Computed values

DFT (PBE) run on tetragonal ordered Cd₀.₅Zn₀.₅SnSb₂ (I4̄), tantalum-on-tin substitution (site 2 of 2), 1-in-8 replacement finished: net spin moment of the cell = 0.925 μB, largest spin moment on one atom = 0.468 μB
DFT (PBEsol) run on orthorhombic InScYN₃ (Imm2), barium-on-yttrium substitution, 1-in-5 replacement finished: net spin moment of the cell = 0.919 μB, largest spin moment on one atom = 0.118 μB